Computed values

Compound	Symmetry	Case	Theory	Remark	Top optical phonon [cm⁻¹]
Nb2Ni	I4/mcm	+2.4% biaxial strain in the (100) plane, other dimensions held	DFT-r2SCAN	without LO-TO splitting	282
CuMgTeF	P4/nmm	-	DFT-PBEsol	without LO-TO splitting	297
RhRuMgSi	F-43m	-	SevenNet-0 (machine-learned potential)	without LO-TO splitting	344
Hg₂Pt₃	P-3m1	-	DFT-PBEsol	without LO-TO splitting	168
SnPbSSe	P2/m	uniaxial strain ε = -0.5% along [100]	DFT-PBEsol	without LO-TO splitting	204
GaZn₂Hf₃	P-3m1	-	DFT-PBEsol	without LO-TO splitting	202
InGa2Te2	R3m	-	DFT-r2SCAN	without LO-TO splitting	148
Ir₂Sc₃Hf	Fmm2	-	SevenNet-0 (machine-learned potential)	without LO-TO splitting	164
Ir₃Sc	Pm-3m	keeping the TiIr₃ lattice	DFT-HSE06	without LO-TO splitting	292
Al₃CuTi₂	P3m1	-	DFT-r2SCAN	without LO-TO splitting	344
InB₂AsSb₂	P3m1	-	MACE-MPA-0 (machine-learned potential)	without LO-TO splitting	491
CaNaAsO₄	I-4	-	DFT-PBEsol	without LO-TO splitting	800
LiAg₅	Pmmm	-	DFT (LDA)	without LO-TO splitting	355
Ag4Cl3Br	I-42m	+0.75% uniaxial strain along [001]	DFT-r2SCAN	without LO-TO splitting	196
MoVAs₂	P-3m1	-	MACE-MPA-0 (machine-learned potential)	without LO-TO splitting	273
SiH₃I	Pmn2₁	-	HSE06+D3	without LO-TO splitting	2263